Simulation summary

At the r²SCAN level, an O atom (bonded to 1 In, 1 Ga and 2 Zn; 2.81 Å from the defect) at an O vacancy holding one H (charge +1; as H on metal; the missing O was bonded to 1 In, 2 Ga and 1 Zn; nearest metals Ga at 2.0 Å, Ga at 2.0 Å, Zn at 2.1 Å, In at 2.4 Å and Zn at 3.7 Å) in a-InGaZnO4 at a low density of 5.24 g/cm³ (remark: such values missed their lab check; a learned potential made the glass; the structure isn't a minimum in HSE06) shows a ¹⁷O quadrupole coupling C_Q (eQV_zz/h) of -3.29 MHz and an asymmetry parameter η of the electric field gradient tensor of 0.24.